We ran PBEsol, on the structure from r2SCAN+rVV10, of the electrons alone, at long wavelengths on Ag2TeCl6 (space group P-31m) and found that its refractive index in PBEsol is 2.636 and its birefringence in PBEsol is 0.130.
We ran PBEsol, on the structure from r2SCAN+U, of the electrons alone, at long wavelengths on NiNb2O6 (space group P21/c) and found that its refractive index in PBEsol is 2.729 and its birefringence in PBEsol is 0.172.
When Mn₇Sb₂S₁₀ (space group C2/m, no. 12) is calculated with PBEsol, on the structure from r2SCAN+rVV10, of the electrons alone, at long wavelengths, the refractive index in PBEsol is 3.952 and the birefringence in PBEsol is 0.673.